DFT results

| Formula | Case | Functional | Remark | Binding energy (positive if bound) relative to 2 separate atoms of interstitial H 5.5 Å into the Si (Fermi level at the VBM of Si) [eV] | Binding energy (positive if bound) relative to 2 separate atoms of interstitial H 5.5 Å into the Si (Fermi level at mid-gap of Si) [eV] | Binding energy (positive if bound) relative to 2 separate atoms of interstitial H 5.5 Å into the Si (Fermi level at the CBM of Si) [eV] |
|---|---|---|---|---|---|---|
| Si vacancy with 2 added H atoms near the Si4O5N2/Si(001) interface | 1.0 Å from interface 1 on the Si side | hybrid DFT (HSE06) | one site in one model; includes a wider rearrangement of the stack; not checked against measurements | 2.91 | 4.43 | 4.38 |